Calculated properties

According to PET-MAD-S 1.6 (machine-learned potential), the (110) surface of TiTaNbRu₃ intermetallic in P4mm, no. 99 (4.3 Å film) has a surface energy of 2.29 J/m².

At the GGA-PBEsol level, the (112̄0) surface of Pt₂SnBi intermetallic in P6̄m2, no. 187 (10.6 Å film) shows a surface energy of 0.92 J/m².

According to PET-OMat-S (machine-learned potential), the (010) surface of TaNiGe (tantalum nickel germanide) in Pnma, no. 62 (5.6 Å film) has a surface energy of 2.19 J/m².

According to DFT-LDA, the (112̄0) surface of KScSe₂ (potassium scandium selenide) in R3̄m, no. 166 (7.9 Å film) (remark: doubtful: it includes the strain energy of another functional's geometry) has a surface energy of 0.60 J/m².

According to MACE-MPA-0 (machine-learned potential), the (10-10) surface of NbFe3Ga2 in P-3m1 (10.7 Å film) has a surface energy of 2.02 J/m².

At the HSE level, the (100) surface of Cu₃SbTe₄ in I4̄2m, no. 121 (12.1 Å film) (remark: doubtful: it includes the strain energy of another functional's geometry) shows a surface energy of 0.46 J/m².

At the GGA-PBEsol level, the (010) surface of Sc₂Pt₄AlSi (scandium platinum aluminum silicide) in Amm2, no. 38 (8.8 Å film) shows a surface energy of 1.96 J/m².

According to rigid-ion Morse (force field), the (001) surface of Li2O in P42/mnm (9.2 Å film) has a surface energy of 1.03 J/m².

According to r²SCAN, the (100) surface of NaBeP (sodium beryllium phosphide) in P4/nmm, no. 129 (11.2 Å film) has a surface energy of 0.61 J/m².

At the LAK level, the (11-20) surface of SrGaSiH in P3m1 (8.3 Å film) (remark: doubtful: it includes the strain energy of another functional's geometry) shows a surface energy of 0.84 J/m².

According to PET-OMat-S+D3(BJ) (machine-learned potential), the (110) surface of Hf₂Pt₂InSb (hafnium platinum indium antimonide) in I4̄2d, no. 122 (4.5 Å film) has a surface energy of 1.86 J/m².

According to AM05, the (100) surface of La₂Sc₂BiSb (lanthanum scandium bismuth antimonide) in I4mm, no. 107 (6.8 Å film) has a surface energy of 1.08 J/m².